First-principles data

formula, symmetry, system, theory, remark, result
gaseous VS2⁻, -, "triplet, anion of: vanadium disulfide", ωB97X-D3(BJ), -, harmonic frequency 1 of 3 (lowest to highest) 102 cm⁻¹; harmonic frequency 2 of 3 (lowest to highest) 477 cm⁻¹; harmonic frequency 3 of 3 (lowest to highest) 584 cm⁻¹
product complex of the gas-phase reaction Si(CH3)3(N(CH3)2) + Si(OCH3)(OSiH3)3 → Si(CH3)3(OCH3) + Si(OSiH3)3(N(CH3)2), -, singlet; second reactant: a molecular model of a methoxy group; surface modeled: silica, PW6B95-D3(BJ)//ωB97X-D3(BJ), not checked against measurements, "enthalpy minus the summed enthalpies of the isolated reactants, all at 298 K -38.5 kJ mol⁻¹"
Al + Cs system (two neutral atoms in free space), -, "zero of energy at infinitely separated atoms, lowest electronic state obtained", scalar-relativistic PBE0, not checked against measurements, E_int at R = 0.6 Å 793.3 eV; E_int at R = 0.7 Å 486.8 eV; E_int at R = 0.8 Å 305.4 eV; E_int at R = 0.9 Å 200.7 eV; E_int at R = 1 Å 138.4 eV; E_int at R = 1.1 Å 98.49 eV
HfO2, Pca21, "vacancy of O, charge +1, spin 1/2, on the O site with 3 Hf at a mean 2.10 Å, about C1 symmetry, nucleus: O with 4 Hf at 2.12 to 2.29 Å, 2.12 Å from the atom with the most spin", r2SCAN on HSE06 geometries, the electron may be partly the host's own, nuclear quadrupole coupling constant of ¹⁷O -1.17 MHz; Voronoi spin population of the atom 0.014 electrons
anatase TiO2, "I41/amd, #141", interstitial copper atom, r2SCAN with HSE06 band edges, a further charge may be stable; a lower state may be missing, most positive thermodynamically stable charge state 3 e; q_min (lowest stable charge state) 0.00 e
ordered Hf0.5Zr0.5O2, "Pc, #7", "cobalt dopant on a hafnium site, μ_tot(q = -1) = 4 μB, μ_tot(q = -2) = 3 μB", HISS, the host also self-traps holes; such values missed their lab check, "vertical transition energy for radiative hole capture, initial charge state -2 1.12 eV; vertical photoionisation energy for hole release from charge state -1 3.47 eV"
amorphous In-Ga-O with In:Ga = 3:1, -, "O atom (bonded to 2 In and 1 Ga; 2.93 Å from the defect) at interstitial H (charge +1; as a hydroxyl; nearest metals Ga at 2.5 Å, In at 2.7 Å, Ga at 2.9 Å, Ga at 3.2 Å and In at 3.2 Å)", HSE06 on r2SCAN geometries, such values missed their lab check; a learned potential made the glass, ¹⁷O C_Q 5.44 MHz
gas-phase OH⁺ formation via e⁻ + IrF2(OH) → IrF2 + OH⁺ + 2e⁻, -, -, r2SCAN-D4//ωB97X-D3(BJ), not checked against measurements, 0 K thermochemical limit for the reaction 16.07 eV
bond-switching model of amorphous SiO2 at normal density, -, "one NH3 molecule, at the bottleneck of one simulation cell, within a ring of 9 Si and 9 O, centered 2.46 Å from the nearest atom of the unperturbed glass, shortest contact H···O 2.33 Å", PBE0-D3(BJ) on r2SCAN+rVV10 geometries, not checked against measurements; the glass is a bond-switching model, "overall permeation barrier along the optimal minimum-energy path (MEP) through the glass, referenced to the isolated gas species 0.11 eV; overall diffusion barrier along the optimal minimum-energy path (MEP) through the glass, referenced to the lowest-energy site 0.76 eV"
CH2CCC on the mixed cobalt/silicon-terminated CoSi (100) surface, -, -, optB88-vdW//rev-vdW-DF2, the same calculation in rev-vdW-DF2 missed its lab check, formation energy with CH4(g) and H2(g) as reference states 5.77 eV
B + Br system (two neutral atoms in free space), -, in the lowest electronic state located, scalar-relativistic r2SCAN, -, ΔE from the lowest to the next-lowest electronic configuration found at R = 0.125 Å 0.73 eV; ΔE from the lowest to the next-lowest electronic configuration found at R = 0.15 Å 0.46 eV; ΔE from the lowest to the next-lowest electronic configuration found at R = 0.2 Å 0.03 eV; ΔE from the lowest to the next-lowest electronic configuration found at R = 0.25 Å 0.21 eV; ΔE from the lowest to the next-lowest electronic configuration found at R = 0.3 Å 0.28 eV; ΔE from the lowest to the next-lowest electronic configuration found at R = 0.35 Å 0.09 eV
rutile GeO2, "P42/mnm, #136", "tin dopant on a germanium site, neutral defects, 1 × 10²⁰ cm⁻³, 300 K, RTA", HSE06 (partly with r2SCAN force constants) + T-matrix and Boltzmann transport, the same calculation in r2SCAN missed its lab check, ν at 50% cumulative κL 3.8 THz; phonon MFP at 50% thermal conductivity accumulation 69 nm